Simulation summary

* silicon in Fd-3m, #227, cleavage along a (111) plane decorated with H interstitials, 1.95 H per nm² or 1 per 4 primitive cells of the plane, neutral cell, cut between atomic planes 2.36 Å apart: r2SCAN (remark: may be of another magnetic state) largest atomic magnetic moment (at a rigid opening of 2.2 Å) 0.24 μB, largest atomic magnetic moment (rigidly separated, far apart) 0.26 μB
* ruthenium aluminide in Pm-3m, #221, freestanding NW (wire axis ∥ [110], D = 0.57 nm), 8 atoms per repeat, as Al4Ru4: PBEsol on rescaled r2SCAN geometries (remark: functionals differ widely on its moments; its moments gain little, and may vanish with more k-points; another spin state competes) largest atomic magnetic moment 0.06 μB, lowest atomic magnetic moment (negative if opposed to the largest) 0.00 μB, net sum of the atomic magnetic moments (per 8-atom cell) 0.20 μB
* cobalt monosilicide in P2_13, #198, free-standing (100) nanofilm (thickness 1.75 nm), 32 atomic layers, both faces Co/Si-terminated and cut 1.32 Å above the next Co/Si layer: RPBE on rescaled r2SCAN geometries (remark: functionals differ widely on its moments) largest atomic magnetic moment 0.82 μB, lowest atomic magnetic moment (negative if opposed to the largest) -0.03 μB, net sum of the atomic magnetic moments (per 32-atom cell) 2.84 μB
* cobalt in P6_3/mmc, #194, freestanding NW (wire axis ∥ [2-1-10], D = 0.61 nm), 7 atoms per repeat: r2SCAN on rescaled PBEsol geometries largest atomic magnetic moment 2.06 μB, lowest atomic magnetic moment (negative if opposed to the largest) 1.90 μB, net sum of the atomic magnetic moments (per 7-atom cell) 13.87 μB
* titanium nitride in Fm-3m, #225, freestanding NW (wire axis ∥ [111], D = 0.63 nm), 24 atoms per repeat, as Ti12N12: r2SCAN (remark: magnetic here, unlike the bulk, perhaps spuriously) largest atomic magnetic moment 0.45 μB, lowest atomic magnetic moment (negative if opposed to the largest) -0.03 μB, net sum of the atomic magnetic moments (per 24-atom cell) 2.39 μB
* copper in Fm-3m, #225, free-standing (111) nanofilm (thickness 0.62 nm), 3 atomic layers, with 9 Cl atoms/nm² adsorbed in an ordered layer on the top face: r2SCAN largest atomic magnetic moment 0.00 μB
* rhodium in Fm-3m, #225, freestanding NW (wire axis ∥ [100], D = 0.43 nm), 4 atoms per repeat: RPBE on rescaled r2SCAN geometries largest atomic magnetic moment 1.24 μB, net sum of the atomic magnetic moments (per 4-atom cell) 4.96 μB
* IrAl in Pm-3m, #221, free-standing (100) nanofilm (thickness 1.95 nm), 13 atomic layers, both faces Al-terminated: r2SCAN (remark: the relaxation wasn't fully converged; magnetic here, unlike the bulk, perhaps spuriously) largest atomic magnetic moment 0.20 μB, lowest atomic magnetic moment (negative if opposed to the largest) 0.00 μB, net sum of the atomic magnetic moments (per 13-atom cell) 0.86 μB